Within MACE-MPA-0 (machine-learned potential), Co<sub>2</sub>GeZn [No. 123] (remark: without LO-TO splitting) is found to have a highest optical phonon frequency at Γ of 220 cm⁻¹.
The (010) surface of BaAuSbSe3 [P21/m] (6.1 Å film) was studied in HISS+SOC (remark: doubtful: this k-mesh is coarse for a metal), where its electron affinity equals 3.60 eV.
Within HSE06+D3, a 2D sheet of Hf<sub>3</sub>S<sub>8</sub>Zr [No. 166] (2-layer) is found to have a mean nearest-neighbour distance of 2.536 Å, a distance between the outermost atomic planes of 9.029 Å and a mean interlayer distance of 6.158 Å.
Within r²SCAN+SOC, a neutral missing Bi atom in Ba<sub>2</sub>BiCu<sub>3</sub>O<sub>6</sub> [No. 123] (48-atom cell, μ<sub>i</sub> = μ<sub>i</sub>(pure element)) (remark: doubtful: it includes the strain energy of another functional's geometry) is found to have an energy of formation of 3.45 eV.
A neutral missing Mg atom in HfMgN<sub>4</sub>Sc<sub>2</sub> [No. 10] (calculated in a cell of 32 atoms) was studied in HSE06 hybrid DFT, where its calculated maximum bandgap in the neighbourhood of the Fermi energy equals 0.661 eV and its calculated energy gap between occupied and unoccupied states equals 0.000 eV.
Within Hartree-Fock, a neutral missing As atom in As<sub>2</sub>Na<sub>5</sub>Rb [No. 71] (calculated in a cell of 32 atoms) (remark: doubtful) is found to have a total spin moment per cell of 1 μB.
Within rev-vdW-DF2, a neutral missing Pt atom in CaPPt [No. 164] (54-atom cell, μ<sub>i</sub> = μ<sub>i</sub>(pure element)) (remark: doubtful: it includes the strain energy of another functional's geometry) is found to have an energy of formation of 1.61 eV.
Ba<sub>4</sub>Se<sub>3</sub>Te [No. 139] was studied in PET-OMAD-S (machine-learned potential), where its cell volume per atom equals 37.0 Å³/atom.
Cu<sub>2</sub>MoTi<sub>3</sub> [No. 123] was studied in PET-OMat-S (machine-learned potential), where its elastic stiffness coefficient c<sub>44</sub> equals 37.98 GPa, its Poisson's ratio (Hill) equals 0.368, its polycrystalline longitudinal sound velocity equals 5.215 km s⁻¹, its polycrystalline transverse sound velocity equals 2.387 km s⁻¹ and its θ<sub>D</sub> from the mean sound velocity equals 324.4 K.
Within HSE06 hybrid DFT, Cd substituting for Mg in CaMg4Pd2 [P42/mnm] (1 in 16) is found to have a mean density of states in a window of roughly ±0.4 eV centred on E<sub>F</sub> of 0.359 states/eV per atom.
A neutral P vacancy (next to 3 Al and 1 In) in In2AlPAs2 [P3m1] (48-atom cell, from the pure elements) was studied in AM05 (remark: doubtful: it includes the strain energy of another functional's geometry), where its energy of formation equals 3.08 eV.
La substituting for Hf in GeHfO<sub>4</sub> [No. 88] (1/4 substitution) was studied in HSE06 hybrid DFT, where its calculated maximum bandgap in the neighbourhood of the Fermi energy equals 4.987 eV, its calculated energy gap between occupied and unoccupied states equals 0.458 eV, its total spin moment per cell equals 1 μB and its maximum spin magnetic moment on a single atom equals 0.328 μB.